crystal  space group  functional  result
antifluorite lithium sulfide  -  r2SCAN meta-GGA  mean Bader charge (Li) 0.88 e; mean Bader charge (S) -1.76 e
τ-manganese aluminum  P4/mmm  r2SCAN meta-GGA  mean Bader charge (Mn) -0.51 e; mean Bader charge (Al) 0.51 e
SrLaNi2Sb2  P-3m1  r2SCAN meta-GGA  mean Bader charge (Sr) 1.41 e; mean Bader charge (La) 1.57 e; mean Bader charge (Ni) -0.51 e; mean Bader charge (Sb) -0.97 e
LiCaBiCl6  P-31c  r2SCAN+rVV10  mean Bader charge (Li) 0.93 e; mean Bader charge (Ca) 1.59 e; mean Bader charge (Bi) 1.75 e; mean Bader charge (Cl) -0.71 e
WNiPd  Cmcm  r2SCAN meta-GGA  mean Bader charge (W) 0.75 e; mean Bader charge (Ni) -0.35 e; mean Bader charge (Pd) -0.40 e
Cu2SnO3  Imm2  r2SCAN meta-GGA  mean Bader charge (Cu) 0.71 e; mean Bader charge (Sn) 2.27 e; mean Bader charge (O) -1.23 e
TaCrCo  Amm2  r2SCAN meta-GGA  mean Bader charge (Ta) 0.82 e; mean Bader charge (Cr) -0.05 e; mean Bader charge (Co) -0.77 e
In2Sn2S5  C2/m  r2SCAN+rVV10  mean Bader charge (In) 1.32 e; mean Bader charge (Sn) 1.10 e; mean Bader charge (S) -0.97 e
InNb4S8  P63/mmc  r2SCAN meta-GGA  mean Bader charge (In) 1.42 e; mean Bader charge (Nb) 1.59 e; mean Bader charge (S) -0.97 e
SrCaPtAl  R3m  r2SCAN+rVV10  mean Bader charge (Sr) 1.11 e; mean Bader charge (Ca) 0.94 e; mean Bader charge (Pt) -3.24 e; mean Bader charge (Al) 1.20 e
Pd6AuSn  C2/m  r2SCAN meta-GGA  mean Bader charge (Pd) -0.12 e; mean Bader charge (Au) -0.18 e; mean Bader charge (Sn) 0.91 e
Sr6RhGa  Amm2  r2SCAN meta-GGA  mean Bader charge (Sr) 0.50 e; mean Bader charge (Rh) -1.92 e; mean Bader charge (Ga) -1.07 e